First-principles data

* ordered W₀.₅Mo₀.₅Ru₃ (space group P6̄m2, no. 187), ε_biax = -2% in the (0001) plane: PBE calculated band gap E_g 0.0 eV
* Y₃Sc₂BN₆ (space group P3m1, no. 156): LDA (remark: doubtful: the gap is so narrow that the bands may be crossed or inverted) calculated band gap E_g 0.0 eV
* IrNbS (space group Pmn2₁, no. 31), constrained to the IrSbS lattice: HSE06@PBE calculated band gap E_g 1.0 eV
* cubic Laves phase NbCr₂, ε_biax = +2% in the (111) plane: LDA (VWN) calculated band gap E_g 0.0 eV